Computed values

* FeMoP(111) (space group P4/nmm): RPBE (remark: on (111), next to Fe and Mo) barrier to splitting adsorbed N2 in RPBE 1.23 eV, barrier to splitting gaseous N2 in RPBE 0.80 eV, energy of N2's fragments side by side in RPBE 0.07 eV, transition-state energy for splitting N2 in RPBE 0.80 eV
* YOs2B2 (space group I4/mmm), (001) surface: RPBE (remark: on (001), nearest to B) barrier to splitting adsorbed N2 in RPBE 2.03 eV, barrier to splitting gaseous N2 in RPBE 1.62 eV, transition-state energy for splitting N2 in RPBE 1.62 eV
* BiRu4Zr3(0001) (space group R-3m): RPBE (remark: on the Ru side of (0001), next to Ru and Zr) barrier to splitting adsorbed N2 in RPBE 0.65 eV, energy of N2's fragments side by side in RPBE -1.46 eV, transition-state energy for splitting N2 in RPBE -0.28 eV
* YThSi2 (space group C2/c), (001) surface: RPBE (remark: on (001), next to Si, Th and Y) barrier to splitting adsorbed N2 in RPBE 0.58 eV, transition-state energy for splitting N2 in RPBE -0.06 eV, energy of N2's fragments side by side in RPBE -2.18 eV
* SnRh3Sc4(001) (space group P4/mmm): RPBE (remark: on the Sc side of (001), next to Rh and Sc) barrier to splitting adsorbed N2 in RPBE 1.24 eV, energy of N2's fragments side by side in RPBE -4.99 eV
* InRh2Ca2(11-1) (space group C2/c): RPBE (remark: on (11−1), next to Ca and Rh) barrier to splitting adsorbed N2 in RPBE 2.39 eV, barrier to splitting gaseous N2 in RPBE 1.66 eV, energy of N2's fragments side by side in RPBE 0.18 eV, transition-state energy for splitting N2 in RPBE 1.66 eV
* Pt7Sc3Si4(112) (space group C2/m): RPBE (remark: on (112), next to Pt, Sc and Si) barrier to splitting adsorbed N2 in RPBE 2.41 eV, barrier to splitting gaseous N2 in RPBE 2.21 eV, energy of N2's fragments side by side in RPBE 0.60 eV, transition-state energy for splitting N2 in RPBE 2.21 eV